Computed values

| crystal | symmetry | case | method | remark | surface formation energy [J/m2] | experimental value |
|---|---|---|---|---|---|---|
| La1 P1 Rh1 (110) surface | #109 | d_slab = 7.2 Å | PET-MAD-S 1.6 (machine-learned potential) | - | 1.2 | - |
| β-cobalt (111) surface | - | d_slab = 6.0 Å | TM | doubtful: it includes the strain energy of another functional's geometry | 2.8 | Co (Fm-3m): mean surface energy 2.282 J/m² (high temperature, near melting point) |
| Hg1 Se2 Te1 Zn2 (11-20) surface | #156 | d_slab = 6.3 Å | BLYP+D3 | doubtful: it includes the strain energy of another functional's geometry | 0.5 | - |
| Ag1 Ti2 (100) surface | #139 | d_slab = 5.8 Å | EAM (force field) | - | 1.4 | - |
| KAuSe | Cmcm | (100) surface, 9.7 Å film | HSE06 | - | 0.2 | - |
| ordered Ga0.8Al0.2Sb (100) surface | #119 | d_slab = 4.3 Å | r²SCAN | - | 0.5 | - |
| Mg2STe | R3m | (11-20) surface, 6.4 Å film | HSE06 | - | 0.4 | - |
| Au2GaSn2 | Cmc21 | (110) surface, 8.1 Å film | r2SCAN+rVV10 | - | 0.7 | - |
| Ga2AlBAs4 | R3m | (11-20) surface, 3.9 Å film | LDA | doubtful: it includes the strain energy of another functional's geometry | 0.6 | - |
| SrH4N2 | I41/amd | (110) surface, 7.7 Å film | SevenNet-0 (machine-learned potential) | - | 0.2 | - |
| In5PAs4 | Imm2 | (100) surface, 8.5 Å film | PET-MAD-S 1.6 (machine-learned potential) | - | 0.6 | - |
| ordered Hf0.5Ti1.5Cu (110) surface | #99 | d_slab = 4.2 Å | HSE06 | doubtful: it includes the strain energy of another functional's geometry | 2.1 | - |
| Al1 Cu6 (11-20) surface | #166 | d_slab = 3.9 Å | PBEsol | - | 1.7 | - |
| VTiSi4 | F222 | (110) surface, 4.0 Å film | rMS-RPBEl | doubtful: it includes the strain energy of another functional's geometry | 1.9 | - |
| Cu2 Sn1 Sr1 (10-10) surface | #194 | d_slab = 7.6 Å | HSE06 | doubtful: it includes the strain energy of another functional's geometry | 1.0 | - |
| MnP-type rhodium germanide (001) surface | - | d_slab = 6.5 Å | PBEsol | - | 1.8 | - |
| BaAu3Ge | I4mm | (100) surface, 7.1 Å film | r2SCAN+SOC | doubtful: it includes the strain energy of another functional's geometry | 0.7 | - |
| PbCd3Se2Te2 | Amm2 | (010) surface, 10.1 Å film | MS-PBEl | doubtful: it includes the strain energy of another functional's geometry | 0.1 | - |
| Ag1 S2 (001) surface | #205 | d_slab = 6.1 Å | HISS+SOC | doubtful: it includes the strain energy of another functional's geometry | 0.3 | - |
| Ba1 Co1 O8 Te2 (100) surface | #12 | d_slab = 8.4 Å | PBEsol | - | 0.2 | - |
| Ba1 Cu1 La1 S3 (010) surface | #11 | d_slab = 6.1 Å | r²SCAN | - | 0.8 | - |
| NiAs-type AlP | P63/mmc | (10-10) surface, 12.4 Å film | PBEsol | - | 1.2 | - |
| Cu1 Ni2 Y1 (11-20) surface | #166 | d_slab = 4.0 Å | PET-OMat-S (machine-learned potential) | - | 1.5 | - |
| As1 La1 Pd1 Rh1 Sb1 (100) surface | #129 | d_slab = 13.4 Å | PBEsol | - | 1.2 | - |
| As1 Cs1 H2 (010) surface | #8 | d_slab = 11.9 Å | r²SCAN | - | 0.2 | - |
| Al1 Ga1 Sc1 (100) surface | #62 | d_slab = 9.9 Å | r²SCAN | - | 1.6 | - |
| Cu1 Mg5 (10-10) surface | #189 | d_slab = 18.4 Å | HSE06 | doubtful: it includes the strain energy of another functional's geometry | 0.8 | - |
| Hf2 N2 Ti1 (001) surface | #12 | d_slab = 22.5 Å | MS1 | doubtful: it includes the strain energy of another functional's geometry | 2.4 | - |
| Ga1 Nb1 Zr1 (100) surface | #139 | d_slab = 9.6 Å | HSE12s | doubtful: it includes the strain energy of another functional's geometry | 2.3 | - |
| Sc4Ag2ZnGa | R-3m | (11-20) surface, 7.1 Å film | SOGGA | doubtful: it includes the strain energy of another functional's geometry | 1.4 | - |
| Co2AlSi | P4/mmm | (110) surface, 11.4 Å film | LDA | doubtful: it includes the strain energy of another functional's geometry | 2.2 | - |
| Au1 Ge1 La2 (110) surface | #123 | d_slab = 10.3 Å | MACE-MPA-0 (machine-learned potential) | - | 0.6 | - |